First-principles data

r2SCAN predicts that the (001) face of monoclinic InIrO4 in P2_1/c (13.1 Å film) has a surface energy of 1.51 J/m2.